Calculated properties

[r²SCAN] ZrN (Pm-3m): formation energy = -1.02 eV per atom [measured: ZrN (Fm-3m): formation enthalpy -87 kcal/mol (298 K)]